DFT results

Calculations on Ge1 Se2 Sn1 (Cmc2₁) with PET-OMAD-S (machine-learned potential) yield a cell volume per atom of 24.5 Å³/atom.
Calculations on TaNb3N4 (Pmm2) with PBE yield an E_f of -1.13 eV/atom.
With SevenNet-0 (machine-learned potential), we obtain for TiSiO4 (Cmmm) a cell volume per atom of 9.3 Å³/atom.
With MACE-MPA-0 (machine-learned potential), we obtain for As1 Mg3 P1 (P3̄m1) (superlattice with a 2 + 2 repeat) a modulus of rigidity (Hill average) of 14.28 GPa, a modulus of elasticity (Hill average) of 39.61 GPa, a C11 of 92.86 GPa, a C12 of 60.01 GPa, a C13 of 32.59 GPa and a C33 of 93.96 GPa.